{"compound": "oxygen-vacancy–hydrogen complex near the amorphous HfO2/amorphous SiO2 interface (model no. 2)", "system": "1.0 Å from interface 1 on the amorphous HfO2 side", "method": "DFT-r2SCAN", "remark": "one site in one model; a lower structure may be missing; not checked against measurements", "binding energy (positive if bound) relative to interstitial H 5.0 Å into the amorphous HfO2 (Fermi level at mid-gap of amorphous HfO2) [eV]": 0.65}